[HSE06] SrY2S3 [#164] (remark: doubtful: it includes the strain energy of another functional's geometry): E_f = -2.2 eV atom⁻¹
[PBEsol] LiMnF4 [#14], (110) face, 8.5 Å film: total magnetic moment per atom = 0.7 Bohr magnetons per atom
[MACE-MPA-0+D3(BJ) (machine-learned potential)] monoclinic yttrium(III) oxide, cadmium replacing yttrium (site 1 of 3), 1 in 18: substitutional energy = 6.5 eV
[PBEsol+DMFT] ScIrCoGa [#216]: long-time d-shell moment in the paramagnet (maximum over sites) = 0.177 μB, largest instantaneous d-electron local moment = 1.431 μB
[GW (G0W0@r2SCAN)] MgSn2O5 [Cmc21], neutral Sn vacancy (site 2 of 2), 32-atom cell: calculated largest energy gap near the Fermi level = 3.784 eV, calculated gap between the highest occupied and lowest unoccupied levels = 3.784 eV
[LDA] SrGeSe3 [C2/m], (001) surface, 14.1 Å film: ionization potential = 5.0 eV
[PBEsol] Ti2Te3 [#148], iodine replacing tellurium, 1 in 18: mean density of states in a window of roughly ±0.4 eV centred on EF = 0.742 states/eV per atom
[HSE06] Ti3ZnN [P63/mmc]: mean density of states in a window of roughly ±0.4 eV centred on EF = 0.282 states/eV per atom
[vdW-DF2] PtCuAl [#164], (11-20) face, 8.5 Å film: mean density of states in a window of roughly ±0.2 eV centred on EF = 0.358 states/eV per atom
[PBEsol] InAl3Ga2Te3Se3 [#8] (remark: doubtful: it includes the strain energy of another functional's geometry): mixing enthalpy with respect to Cm InGa5Te3Se3 and Cm InAl5Te3Se3 = -1.570 meV atom⁻¹
[r2SCAN+D3(BJ)] NbWS4 [#8]: average interlayer spacing = 6.033 Å
[r2SCAN] KTaO3 [Pm-3m], As substituting for Ta, 1 in 8: cell parameter a = 3.965 Å, average distance from the impurity site to the 6 nearest atoms = 1.908 Å, volume change per atom = -2.267 %
[HSE06] FeCoPd2Ni5 [Cm]: mean density of states in a window of roughly ±0.4 eV centred on EF = 0.372 states/eV per atom, electron spin polarization in an energy window around EF = -40.76 %, max. atomic spin moment ms = 3.554 μB, mixing enthalpy with respect to C2/m Co2Pd2Ni5 and C2/m Fe2Pd2Ni5 = -12.16 meV atom⁻¹
[BLYP] LaIrO4 [#14], (001) face, 3.7 Å film: ionization potential = 4.2 eV
[r2SCAN] Ba5Bi2O2 [#12], (110) face, 10.3 Å film: electron affinity = 2.6 eV
[HSEsol] CoTeI [#12], 2D sheet, 2 layers: calculated smallest direct gap = 1.510 eV